Simulation summary

r2SCAN meta-GGA run on magnesium chromium oxide Mg3Cr2O9 (Cmcm, No. 63) finished: IIR of the most intense line = 1333 km/mol per formula unit, total integrated infrared absorption intensity per unit volume = 44.45 km/mol per Å³, fraction of the total IR intensity in the strongest line = 16 %, highest Γ-point phonon frequency without LO–TO splitting = 1023 cm^-1